crystal & case & method & remark & log10 of the ratio of the uptake rate on Cu(111) to that on HfO$_2$ at 350 °C \\
\hline
clean Cu(111) surface versus an a-HfO$_2$ surface with 6.7 OH groups per nm² & initial uptake of HfI4 after the inhibitor pyridine (100 Pa; a full layer wherever it stays), precursor partial pressure 10 Pa & transition-state theory on r²SCAN+rVV10 (no better than guessing on published processes) & this method missed its lab check on sticking probabilities; first steps on ideal surfaces, not a film's selectivity; one patch of a glass that a learned potential made; this approach missed its lab check on selectivity; uptake on Cu(111) is rough; uptake on HfO2 may be too high & 0.0 \\